| compound | case | theory | remark | out-of-plane polar displacement of cations relative to anions in cation layer 2 [angstrom] | out-of-plane polar displacement of cations relative to anions in cation layer 3 [angstrom] | out-of-plane polar displacement of cations relative to anions in cation layer 4 [angstrom] | out-of-plane polar displacement of cations relative to anions in cation layer 5 [angstrom] | out-of-plane polar displacement of cations relative to anions in cation layer 6 [angstrom] | out-of-plane polar displacement of cations relative to anions in cation layer 7 [angstrom] |
|---|---|---|---|---|---|---|---|---|---|
| a shorted capacitor of polar (Pca21) ZrO2 (001) between C-ended TaC(111) electrodes | 8 cation planes thick, rock-salt TaC strained to fit the film, abrupt single-domain model, polarization counted from cubic fluorite, planes counted from the interface that the polarization points away from | r2SCAN+rVV10 | not checked against measurements; an electrode reconstructed | 0.29 | 0.32 | 0.32 | 0.33 | 0.33 | 0.32 |
| polar Pca2_1 Hf0.5Zr0.5O2(001) slab between two IrAl(110) electrodes held at the same potential | 8 cation planes thick, ordered alloy, CsCl-type IrAl strained to fit the film, abrupt single-domain model, polarization counted from cubic fluorite, polarized from bottom to top, with one O moved from the film's outermost layer into the electrode at the bottom interface, one per 79 Å², neutral cell, planes counted from the interface that the polarization points away from | r2SCAN+rVV10 | not checked against measurements | 0.30 | 0.31 | 0.31 | 0.32 | 0.32 | 0.33 |